Q: What does optB88-vdW//rev-vdW-DF2 give for the reaction Ru(acac)2(CO)2* → Ru(acac)2(CO)* + CO* on Ru(10-15) precovered with 4.1 CH3 per nm² (1.69 nm² cell, acac: acetylacetonate) (remark: the same calculation in rev-vdW-DF2 missed its lab check on clean surfaces' barriers)?
A: The reaction barrier measured from the adsorbed reactant is 0.08 eV.

Q: What does DFT (PBEsol) give for the band of the bend of OH bonded to Hf and Si (one mode per cell) at the reacting site before the step O-HfCl3* + HCOOH → O-HfCl2(O2CH)* + HCl (earlier: HfCl4 binds at O-H and loses Cl as HCl) on OH-terminated α-cristobalite SiO2(101) with 4.9 single Si-OH groups per nm² (in-plane cell area of 1.6 nm²) (remark: not checked against measurements)?
A: The surface-normal component of the infrared intensity per cell is 110 km/mol.

Q: What does transition-state theory with Eckart tunneling on ωB97M-V//ωB97X-D3(BJ) give for the oxidative addition reaction Mo(CO)5 + HBr → MoHBr(CO)5 in the gas phase (remark: this method missed its lab check on rates; part of the path wasn't followed, so the barrier may be higher; overstated, as the saddle lies below the reactants; may be far slower at low pressure)?
A: The decadic logarithm of the reaction rate constant in cm³ per molecule per second at 100 °C in the high-pressure limit is -9.6, the decadic logarithm of the reaction rate constant in cm³ per molecule per second at 200 °C in the high-pressure limit is -9.6, the decadic logarithm of the reaction rate constant in cm³ per molecule per second at 300 °C in the high-pressure limit is -9.8 and the decadic logarithm of the reaction rate constant in cm³ per molecule per second at 400 °C in the high-pressure limit is -10.1.

Q: What does r2SCAN on r2SCAN+rVV10 geometries give for a C atom (in C10H24N3W; bonded to 3 H and C; one of 6 alike) of reacted W(NtBu)2(NMe2)2 (split into C10H24N3W (on Mo) and C2H6N (on Mo)) on bare Mo(110) (coverage 0.65 per nm²) (remark: other products may be lower)?
A: The net Bader charge of the carbon atom in the ground state is 0.00 e and the range of initial-state C 1s core-level shifts among like atoms (max − min) is 0.50 eV.

Q: What does TASK give for interstitial O near the interface of amorphous HfO2 on amorphous SiO2 (3.4 Å into the amorphous HfO2 from interface 2, bonded to 2 O at charge +2, bonded to 4 Hf at charge -2) (remark: one site in one model; its depth differs with its charge; the same calculation in HSE06 missed its lab check)?
A: The effective correlation energy U (negative for negative-U behavior), charge state 0 is 2.43 eV.

Q: What does r2SCAN meta-GGA give for BN in the cubic F-43m structure with 6.25% of the B atoms replaced by C (5.3×10²¹ cm⁻³) (ordered array of charge-neutral dopants, undoped r2SCAN cell parameters, dopant point group 3m) (remark: not checked against measurements)?
A: The mean NN distance dNN of C is 1.605 angstrom, the shortest distance from C to an atom in its first coordination shell is 1.462 angstrom, the longest C nearest-neighbor bond length is 2.034 angstrom, the C displacement from the substitutional site is 0.30 angstrom, the total spin moment per impurity is 1 Bohr magnetons and the average bond length of the replaced host atom before doping is 1.563 angstrom.

Q: What does BEEF-vdW on rescaled rev-vdW-DF2 geometries give for Zn-doped Ti(0001) (one substitutional dopant, site 4.5 Å below the surface) (remark: the same calculation in rev-vdW-DF2 missed its lab check on pure metals; magnetic, but relaxed without spin)?
A: The substitutional formation energy E_form (Zn supplied by solid zinc, Ti removed to solid titanium) is -0.33 eV.

Q: What does PBEsol ΔSCF on HSE06 geometries give for an N atom (bonded to 1 H at 1.03 Å and 3 Si at 1.79 to 2.00 Å; bonded to the added H; 0.2 Å into the amorphous Si3N4 from the interface) at interstitial H (charge +1; 0.4 Å into the Si from the interface) in a stack of Si3N4/Si(001) (remark: atoms' shifts narrowly missed their lab check; one small model of the interface)?
A: The N 1s core-electron binding energy shift (ΔCEBE), zeroed at the interior average of the amorphous Si3N4 film without the defect is 1.65 eV, the initial-state (IS) core-level shift ΔEIS of N 1s, with the mean binding energy inside the defect-free amorphous Si3N4 taken as zero is 2.02 eV and the final-state term in ΔEB(N 1s), taking the interior mean of the defect-free amorphous Si3N4 as zero is -0.37 eV.